Simulation summary

1. trigonal WSeTe (P-3m1), two-dimensional structure, 2-layer stack: HSE06@PBE computed direct gap Eg,dir 1.835 eV
2. In4TeSeS2 (Pm), sheet, 1 layer: rev-vdW-DF2 computed direct gap Eg,dir 1.246 eV